Computed values

## titanium diantimonide (TiSb2) (space group I4/mcm)
PBEsol+SOC results
phonon energy below which half of the resistivity at 77 K lies: 12 meV

## Ru7Ta (space group P-6m2)
DFT (r2SCAN) results
phonon energy below which half of the resistivity at 77 K lies: 19 meV

## Ru2CaSiP (space group I4mm)
DFT (r2SCAN) results
phonon energy below which half of the resistivity at 77 K lies: 17 meV